DFT results

At the rev-vdW-DF2 level, CH on Al/Co-terminated CoAl(110) with 3.3 preadsorbed Al(CH3) per nm² (slab area 0.91 × 10⁻¹⁴ cm² per cell) shows a closest C(ads)–Co(surf) contact of 1.82 Å, a closest C(ads)–Al(surf) contact of 2.36 Å and a C–H bond distance in the adsorbate of 1.10 Å.
According to rev-vdW-DF2, CH3 on Co/Si-terminated CoSi(100) with 3.4 preadsorbed CH2CHCH2 per nm² (slab area 1.17 × 10⁻¹⁴ cm² per cell) has a closest C(ads)–Co(surf) contact of 2.00 Å and a C–H bond distance in the adsorbate of 1.10 Å.